Simulation summary

We ran HISS on a vacancy of Si next to interstitial O in 4H-SiC (P63mc) (on the hexagonal site of Si, net spin 0 μB at charge 0 and 1 μB at charge -1) (remark: the same atoms are lower as another defect; the spin is unsure; may be a broken-symmetry spin state; such values missed their lab check) and found that its structural relaxation energy of the q = 0 state from the atomic positions of the q = -1 state is 0.65 eV, its electron–phonon coupling strength (Huang–Rhys factor) in charge state 0, from the geometry of charge state -1 is 13, its effective phonon energy at charge 0, 0/-1 configuration coordinate is 45 meV, its structural relaxation energy of the q = -1 state from the atomic positions of the q = 0 state is 0.55 eV, its electron–phonon coupling strength (Huang–Rhys factor) in charge state -1, from the geometry of charge state 0 is 12 and its effective phonon energy at charge -1, 0/-1 configuration coordinate is 43 meV.